Simulation summary

Ge(111), with one H on each top Ge atom, etch step (*Ge)GeHCl2 + H2O(g) → *GeH + GeHCl2(OH)(g) (H2O breaking the last Ge-Ge back bond), 1.25 nm² cell by HSE06-D3(BJ)//r2SCAN+rVV10 (remark: its k-points omit Γ, so the gap may be too wide) -> computed gap of the thin slab with its surface states (before the step) 1.82 eV, highest occupied level of the slab (before the step, relative to vacuum) -5.32 eV, lowest unoccupied level of the slab (before the step, relative to vacuum) -3.50 eV, computed gap of the thin slab with its surface states (at the transition state) 1.79 eV, computed gap of the thin slab with its surface states (after the step, with any gaseous product gone) 1.82 eV, highest occupied level of the slab (after the step, with any gaseous product gone, relative to vacuum) -4.87 eV
4H-SiC(0001), with one H on each top Si atom, reaction Si-H* + AlMe3 → Si-AlMe2* + CH4 (ligand exchange on a hydrogen-ended surface), 0.98 nm² cell by HSE06-D3(BJ)//r2SCAN+rVV10 (remark: on the hexagonally stacked one of this polytype's two terraces) -> computed gap of the thin slab with its surface states (before the step) 3.44 eV, highest occupied level of the slab (before the step, relative to vacuum) -6.51 eV, lowest unoccupied level of the slab (before the step, relative to vacuum) -3.07 eV, computed gap of the thin slab with its surface states (at the transition state) 3.22 eV, computed gap of the thin slab with its surface states (after the step, with any gaseous product gone) 3.44 eV, highest occupied level of the slab (after the step, with any gaseous product gone, relative to vacuum) -6.34 eV
clean hexagonal La2O3(0001), etch step SOCl2(g) → Cl (on 2 La) + SOCl (on 1 La and 1 O), with the surface's La-O formed (SOCl2 breaking its S-Cl bond), lateral cell size: 1.20 nm² by r2SCAN+rVV10 (remark: the saddle covers only a later part of the step) -> computed gap of the thin slab with its surface states (at the transition state) 1.49 eV
β-Si3N4(0001) surface with 6.0 NH2/nm² and 6.0 NH/nm², reaction Ga-N-H* + SiH2I2 → Ga-N-SiH2I* + HI (next cycle's ligand exchange; following N-H* + GaMe3 → N-GaMe2* + CH4 and then N-GaMe2* + NH3 → N-GaMe(NH2)* + CH4 and then N-GaMe(NH2)* + NH3 → N-Ga(NH2)2* + CH4; the grafted Ga is bonded to one N and one NH2 of the surface), computational cell spanning 1.50 nm^2 by HSE06-D3(BJ)//r2SCAN+rVV10 -> computed gap of the thin slab with its surface states (before the step) 4.24 eV, highest occupied level of the slab (before the step, relative to vacuum) -5.10 eV, lowest unoccupied level of the slab (before the step, relative to vacuum) -0.86 eV, computed gap of the thin slab with its surface states (after the step, with any gaseous product gone) 4.37 eV, highest occupied level of the slab (after the step, with any gaseous product gone, relative to vacuum) -5.46 eV, lowest unoccupied level of the slab (after the step, with any gaseous product gone, relative to vacuum) -1.09 eV
(2×1) Si(100) with one bromine atom chemisorbed on each atom of the surface dimers, etch step (*Si)2SiBr2 + H2O(g) → (*Si)SiBr2(OH) + *SiH (H2O breaking the Si-Si back bond; once the site has reacted with 1 Br2), lateral cell size: 1.18 nm² by HSE06-D3(BJ)//r2SCAN+rVV10 (remark: includes the strain of a crowded layer; its k-points omit Γ, so the gap may be too wide; one ligand starts as a bridge to another atom) -> computed gap of the thin slab with its surface states (before the step) 1.85 eV, highest occupied level of the slab (before the step, relative to vacuum) -6.13 eV, lowest unoccupied level of the slab (before the step, relative to vacuum) -4.28 eV
hydroxylated α-Al2O3(0001) (15.3 bridging OH nm⁻²), reaction O-H* + AlHMe2 → O-AlMe2* + H2 (first ligand exchange), computational cell spanning 1.37 nm^2 by HSE06-D3(BJ)//r2SCAN+rVV10 -> computed gap of the thin slab with its surface states (before the step) 5.65 eV, highest occupied level of the slab (before the step, relative to vacuum) -6.32 eV, lowest unoccupied level of the slab (before the step, relative to vacuum) -0.67 eV
amorphous SiO2 with 4.1 × 10¹⁴ F atoms/cm², etch step (*O)2SiF2 + HCl(g) → (*O)SiClF2 + *OH (HCl breaking the Si-O back bond; once the site has reacted with 1 HF), cleavage of the 1.60 Å bond of the Si initially coordinated by F at 1.56 and 1.57 Å and O at 1.60 and 1.60 Å, cell area 1.45 nm² by HSE06-D3(BJ)//r2SCAN+rVV10 (remark: one edge is a state of the slab's back; one patch of a glass that a learned potential made; one site of one small amorphous model; the surface is metastable, as it has a lower form) -> computed gap of the thin slab with its surface states (before the step) 7.67 eV, highest occupied level of the slab (before the step, relative to vacuum) -9.83 eV, lowest unoccupied level of the slab (before the step, relative to vacuum) -2.16 eV, computed gap of the thin slab with its surface states (at the transition state) 6.49 eV, computed gap of the thin slab with its surface states (with the products adsorbed) 7.57 eV
AlN(10-10), with one NH2 on each top Al and one H on each top N, reaction N-AlCl2* + NH3 + NH3 → N-AlCl(NH2)* + NH3·HCl (co-reactant's ligand exchange; following N-H* + AlCl3 → N-AlCl2* + HCl; the grafted Al is bonded to one N and two NH2 of the surface), 0.93 nm² cell by HSE06-D3(BJ)//r2SCAN+rVV10 -> computed gap of the thin slab with its surface states (before the step) 4.76 eV, highest occupied level of the slab (before the step, relative to vacuum) -6.83 eV, lowest unoccupied level of the slab (before the step, relative to vacuum) -2.08 eV
(-111) surface of monoclinic HfO2, hydroxylated with 2.3 terminal and 2.3 bridging OH plus 2.3 H2O per nm², reaction O-H* + Hf(NEtMe)4 → O-Hf(NEtMe)3* + HNEtMe (first ligand exchange), computational cell spanning 1.31 nm^2 by HSE06-D3(BJ)//r2SCAN+rVV10 (remark: other bonds change too) -> computed gap of the thin slab with its surface states (after the step, with any gaseous product gone) 4.67 eV, highest occupied level of the slab (after the step, with any gaseous product gone, relative to vacuum) -5.48 eV, lowest unoccupied level of the slab (after the step, with any gaseous product gone, relative to vacuum) -0.81 eV
bare bixbyite In2O3(111), etch step *InBr2 + HBr(g) → *InBr2-Br + H (on 1 Br), where Br is shared with In (HBr splitting its H-Br bond; once the site has reacted with 2 HBr), 1.78 nm² cell by HSE06-D3(BJ)//r2SCAN+rVV10 (remark: the reference surface relaxed to a lower form; the site starts with other ligands than the equation's) -> computed gap of the thin slab with its surface states (before the step) 2.36 eV, highest occupied level of the slab (before the step, relative to vacuum) -7.08 eV, lowest unoccupied level of the slab (before the step, relative to vacuum) -4.72 eV, computed gap of the thin slab with its surface states (at the transition state) 2.37 eV
clean In0.5Ga0.5As(110) surface, etch step COF2(g) → COF (on 1 As) + F (on 1 In) (COF2 breaking its C-F bond), lateral cell size: 1.46 nm² by HSE06-D3(BJ)//r2SCAN+rVV10 (remark: its k-points omit Γ, so the gap may be too wide; the alloy is an ordered stand-in; the saddle covers only a later part of the step) -> computed gap of the thin slab with its surface states (at the transition state) 1.99 eV
fluorinated wurtzite ZnO(0001), with 5.6 bridging F per nm², etch step *ZnF2 + *O + HF(g) + HF(g) → *ZnF2-F + *O-H + HF(g), where F is shared with Zn and Zn (HF splitting its H-F bond over ZnF2 and O, with a second HF as the proton's relay), 1.08 nm² cell by HSE06-D3(BJ)//r2SCAN+rVV10 (remark: the polar slab has an unscreened field) -> computed gap of the thin slab with its surface states (before the step) 2.91 eV, highest occupied level of the slab (before the step, relative to vacuum) -7.64 eV, lowest unoccupied level of the slab (before the step, relative to vacuum) -4.73 eV
pristine GaP(110), reaction NH3(g) → NH2* + H* (dissociative adsorption; NH2 goes to the Ga atom and H to the P atom) at two bonded surface atoms (bare Ga and bare P), computational cell spanning 1.25 nm^2 by HSE06-D3(BJ)//r2SCAN+rVV10 (remark: its k-points omit Γ, so the gap may be too wide) -> computed gap of the thin slab with its surface states (before the step) 2.34 eV, highest occupied level of the slab (before the step, relative to vacuum) -6.03 eV, lowest unoccupied level of the slab (before the step, relative to vacuum) -3.69 eV, computed gap of the thin slab with its surface states (at the transition state) 2.39 eV, computed gap of the thin slab with its surface states (with the products adsorbed) 2.39 eV
bare anatase TiO2(101), reaction SiH2Cl2 → SiH2Cl* + Cl* (dissociative adsorption), computational cell spanning 1.16 nm^2 by HSE06-D3(BJ)//r2SCAN+rVV10 -> computed gap of the thin slab with its surface states (before the step) 4.04 eV, highest occupied level of the slab (before the step, relative to vacuum) -8.58 eV, lowest unoccupied level of the slab (before the step, relative to vacuum) -4.54 eV
GaN(10-10) with all top-layer Ga and N atoms singly terminated by NH2 and H, respectively, etch step *Ga + *NH2 + HF(g) + H2O(g) → *Ga-F + H2O(g) + NH3(g) (HF turning NH2 into NH3, with H2O as the proton's relay), lateral cell size: 0.99 nm² by r2SCAN+rVV10 -> computed gap of the thin slab with its surface states (before the step) 2.56 eV, computed gap of the thin slab with its surface states (after the step, with any gaseous product gone) 2.56 eV
bare GaSb(110), etch step *GaBr + HBr(g) → *GaBr-Br + H (on 1 Sb), where Br is shared with Ga (HBr splitting its H-Br bond; once the site has reacted with 1 HBr), 1.58 nm² cell by HSE06-D3(BJ)//r2SCAN+rVV10 (remark: its k-points omit Γ, so the gap may be too wide) -> computed gap of the thin slab with its surface states (before the step) 1.65 eV, highest occupied level of the slab (before the step, relative to vacuum) -5.46 eV, lowest unoccupied level of the slab (before the step, relative to vacuum) -3.80 eV, computed gap of the thin slab with its surface states (with the products adsorbed) 1.52 eV
amorphous InGaZnO4 with 6.9 × 10¹⁴ OH groups/cm², reaction O-H* + HfCp(NMe2)3 → O-Hf(C5H5)(NMe2)2* + HNMe2 (first ligand exchange), computational cell spanning 1.16 nm^2 by HSE06-D3(BJ)//r2SCAN+rVV10 (remark: one patch of a glass that a learned potential made) -> computed gap of the thin slab with its surface states (before the step) 3.00 eV, highest occupied level of the slab (before the step, relative to vacuum) -6.69 eV, lowest unoccupied level of the slab (before the step, relative to vacuum) -3.68 eV, computed gap of the thin slab with its surface states (at the transition state) 1.56 eV, computed gap of the thin slab with its surface states (after the step, with any gaseous product gone) 2.20 eV, highest occupied level of the slab (after the step, with any gaseous product gone, relative to vacuum) -5.56 eV